First-principles data

We ran r²SCAN+rVV10 on P31c Si3N4(10-10) on I41/amd TiO2(112) and found that its ideal work of separation (W_sep) is 2.23 J/m², its smallest cross-interface atomic separation is 1.65 Å and its interfacial dipole energy is 1.43 eV.

We ran r²SCAN+rVV10 on calcium(111) on a tantalum hemicarbide (01−11) substrate and found that its separation work is 1.94 J/m², its W_ad (capped at 2γ_metal) is 1.12 J/m², its Young–Dupré contact angle is 0 ° and its interfacial spacing d is 2.59 Å.

When P63/mmc nickel arsenide (10-10) grown on P-1 HZO(001) [baddeleyite (001)] is calculated with r²SCAN+rVV10 (remark: this method failed a lab check: work of separation), the ideal work of separation (W_sep) is 0.59 J/m².

When C2/m niobium ditelluride (20-1) grown on P63mc zinc sulfide (10-10) [4H polytype] is calculated with r²SCAN+rVV10 (remark: this method failed a lab check: work of separation), the ideal work of separation (W_sep) is 0.39 J/m².